Computed values

## Cu (Fm-3m), cleavage through a sheet of La on Cu sites in the (111) plane, 4.52 La per nm² or 1 per 4 primitive cells of the plane, neutral cell, cut between atomic planes 2.06 Å apart
r²SCAN results
remark: the guests by themselves already part the crystal
traction (at a rigid opening of 0.25 Å): 4.63 GPa
traction (at a rigid opening of 0.45 Å): 6.40 GPa
traction (at a rigid opening of 0.65 Å): 7.13 GPa
traction (at a rigid opening of 0.79 Å): 7.24 GPa
traction (at a rigid opening of 0.9 Å): 7.19 GPa
traction (at a rigid opening of 1.4 Å): 6.16 GPa

## HfCp2Me2 adsorbed on bare monoclinic WO3(001), coverage 0.92 per nm², intact
rev-vdW-DF2//r²SCAN+rVV10 results
remark: not checked against measurements; at best metastable, as a reacted form is lower in r2SCAN+rVV10
adsorption energy (negative if bound): -0.91 eV

## In-Ga-Zn oxide (amorphous, 1:3:2 metal atomic ratio), O atom (bonded to 2 In and 1 Ga at 1.82 to 2.23 Å), non-defective cell, melt-quench realization 3
r²SCAN with semicore states results
remark: such values missed their lab check; a learned potential made the glass
quadrupole coupling C_Q of ¹⁷O: 4.00 MHz

## 2×1 reconstruction of Si(100) with one OH and one H coadsorbed on each dimer and OH at the same end of every dimer in a row, reaction O-H* + Ru(EtCp)2 → O-Ru(EtCp)* + EtCpH (Ru(EtCp)2 = bis(ethylcyclopentadienyl)ruthenium) at a full inhibitor layer of (dimethylamino)trimethylsilane (bound by SiMe3(NMe2) + H* → SiC3H9* + C2H7N; 3.4 per nm²), less one molecule per cell,, supercell area 1.18 nm², p_gas = 10 Pa
transition-state theory on HSE06-D3(BJ)//r²SCAN+rVV10 results
remark: not checked against measurements; a higher saddle may lie on the way; a spectator ligand has slipped on or left its metal; an unconfirmed saddle; with estimated vibrations
log10 of the rate constant of the reaction from the adsorbed state in s⁻¹ (250 °C): -29.0